Calculated properties

Task: estimate the DFT (r2SCAN) result for orthorhombic RhAu5 [Amm2, #38].
Answer: DOS at the Fermi level 0.46 per eV per atom

Q: What does DFT (r2SCAN) give for triclinic La6CoIn2N [P-1, #2]?
A: The DOS at the Fermi level is 0.53 per eV per atom.

Task: estimate the DFT (r2SCAN) result for orthorhombic YSi3 [Cmcm, #63].
Answer: DOS at the Fermi level 0.30 per eV per atom

Task: estimate the DFT (r2SCAN) result for Sc5ZrSn3 [P63/mcm].
Answer: DOS at the Fermi level 0.63 per eV per atom

Q: What does DFT (r2SCAN) give for hexagonal SrRh3Si2 [P6/mmm, #191]?
A: The DOS at the Fermi level is 0.30 per eV per atom.

Q: What does r2SCAN+rVV10 give for monoclinic Pd2PtBi4 [C2/m, #12]?
A: The DOS at the Fermi level is 0.42 per eV per atom.

Task: estimate the DFT (r2SCAN) result for cubic LaRuGa3 [Pm-3m, #221].
Answer: DOS at the Fermi level 0.25 per eV per atom

Q: What does DFT (r2SCAN) give for orthorhombic NiPd3Cu2 [Cmmm, #65]?
A: The DOS at the Fermi level is 0.44 per eV per atom.

Task: estimate the DFT (r2SCAN) result for tetragonal Ti3Fe4Al [P4/mmm, #123].
Answer: DOS at the Fermi level 0.35 per eV per atom

Task: estimate the DFT (r2SCAN) result for orthorhombic Ba2SrAl2Si2 [Immm, #71].
Answer: DOS at the Fermi level 0.31 per eV per atom

Task: estimate the DFT (r2SCAN) result for orthorhombic SrPd3Ge [Imma, #74].
Answer: DOS at the Fermi level 0.40 per eV per atom

Q: What does DFT (r2SCAN) give for hexagonal BaSr2Au6 [P6/mmm, #191]?
A: The DOS at the Fermi level is 0.30 per eV per atom.

Task: estimate the DFT (r2SCAN) result for orthorhombic CaIn2 [Imma, #74].
Answer: DOS at the Fermi level 0.35 per eV per atom

Q: What does DFT (r2SCAN) give for orthorhombic Fe3Ni3Ir2 [Immm, #71]?
A: The DOS at the Fermi level is 0.92 per eV per atom.

Task: estimate the DFT (r2SCAN) result for cubic PaRu3 [Pm-3m, #221].
Answer: DOS at the Fermi level 1.01 per eV per atom

Q: What does DFT (r2SCAN) give for monoclinic Zn2Ga8Al [C2/m, #12]?
A: The DOS at the Fermi level is 0.31 per eV per atom.